Calculated properties

GaSe, ultrathin sheet, +1% uniaxial strain along the shortest lattice vector by PET-MAD-S 1.6 (machine-learned potential) => lowest zone-centre optic mode frequency (negative when imaginary) 53.93 cm-1
Si3C5 (P-43m), -1.5% biaxial strain in the (001) plane by Tersoff (force field) => lowest zone-centre optic mode frequency (negative when imaginary) 724.4 cm-1
Co2Pd2Mn (R3m) by PET-OMat-S (machine-learned potential) => lowest zone-centre optic mode frequency (negative when imaginary) 59.00 cm-1
Pb$_{2}$BiTaO$_{6}$ (Amm2) by SevenNet-0+D3(BJ) (machine-learned potential) => lowest zone-centre optic mode frequency (negative when imaginary) 40.89 cm-1
ordered Sn$_{0.5}$Ge$_{0.5}$Te (R$\bar{3}$m), (0001)-plane biaxial strain: +3.6% by MACE-MPA-0 (machine-learned potential) => lowest zone-centre optic mode frequency (negative when imaginary) -68.73 cm-1
ordered Cd$_{0.5}$Zn$_{0.5}$Te (P3m1) by DFT (PBEsol) => lowest zone-centre optic mode frequency (negative when imaginary) 25.11 cm-1
ordered AlP$_{0.5}$As$_{0.5}$ (R3m) by DFT (PBE) => lowest zone-centre optic mode frequency (negative when imaginary) 90.29 cm-1
InSbSe$_{3}$ (R3m), +1.5% (0001) biaxial strain, out-of-plane dimension fixed by r2SCAN+D3(BJ) => lowest zone-centre optic mode frequency (negative when imaginary) 41.35 cm-1